Within GGA-PBE, B4CN4 [Fmm2] is found to have a volume per atom of 12 A^3/atom.
Within r²SCAN fit to orders, Monte Carlo, Zn3FeSe3S [Pmm2] (transition: Néel) is found to have a Néel point from a spin-model fit to magnetic orders of 256 K.